DFT results

When a recoiling Sb atom in Sb2Te3 (tetradymite structure, bonded to 6 Te, 140-atom cell at 0 K, at r2SCAN+rVV10's lattice, kicked about 3° off [0001], 53° from pointing at a bonded neighbour, on a line that passes 2.2 Å from the Te atom 4.8 Å ahead, one trajectory after a recoil of 4.38 eV) is calculated with r2SCAN molecular dynamics, the excess potential energy over the defect-free crystal at t = 82.1 fs is 1.90 eV, the excess potential energy over the defect-free crystal at t = 119.6 fs is 2.60 eV, the excess potential energy over the defect-free crystal at t = 172.1 fs is 3.58 eV, the excess potential energy over the defect-free crystal at t = 254.6 fs is 2.30 eV, the excess potential energy over the defect-free crystal at t = 382.1 fs is 2.60 eV and the excess potential energy over the defect-free crystal at t = 577.1 fs is 2.89 eV.